With r2SCAN+rVV10 with HSE06 band edges, we obtain for Ba3SiO5(001) (I4/mcm) covered by La2SiO5(100) (P21/c) a valence band step from Ba3SiO5 to La2SiO5 of -1.92 eV and a conduction band step from Ba3SiO5 to La2SiO5 of -0.618 eV.
Calculations on CaCdHf2O6 (space group R-3) with r²SCAN yield a formation energy of -3.2 eV atom⁻¹.
With r2SCAN+rVV10 with HSE06 band edges, we obtain for SnF3(110) (Fm-3m) covered by CsF(100) (Fm-3m), fit 3 a valence band step from SnF3 to CsF of -0.900 eV and a conduction band step from SnF3 to CsF of 2.48 eV.
Calculations on DyH2(110) (Fm-3m) on top of CaS(100) (Fm-3m) with r2SCAN+rVV10 (remark: this method failed a lab check: work of separation) yield a work per unit area to separate the interface into two free surfaces of 0.727 J m⁻².